Ca2Pt3CuAl4 (C222) by HSE → DOS near EF (about ±0.4 eV) 0.377 states/eV per atom
ordered MgS0.5Se0.5 (I-42d), I substituting for S (I_{S}), 25% I by r²SCAN → unit-cell parameter a 5.916 Å, lattice constant c 11.79 Å, ⟨d⟩ from the doped site to its 4 NNs 2.989 Å, per-atom volume change ΔV/V0 5.603 %
RhCu2 (P-3m1), Fe substituting for Rh (Fe_{Rh}), 1 in 9 by HSEsol (remark: doubtful) → spin polarisation in the vicinity of the Fermi level -4.69 %, total magnetic moment per cell 3.179 μ_B
CaPtSn (P31m), Ga substituting for Sn (Ga_{Sn}), 1 in 9 by HSE03 → DOS near EF (about ±0.4 eV) 0.384 states/eV per atom